Calculated properties

## Ag2Zn2TeO6 (C2/m), Ga substituting for Zn, 1 in 8
r2SCAN results
unit-cell parameter a: 5.323 angstrom
unit-cell parameter b: 9.184 angstrom
c: 6.447 angstrom
⟨d_NN⟩ (dopant site, 6-fold coordination): 2.013 angstrom
ΔV/V (per-atom volumes): 1.163 %

## RhPt₂Al₄ (R3̄m, No. 166), (101̄1) slab, film 10.8 angstroms in thickness
r2SCAN results
vacuum work function: 4.03 eV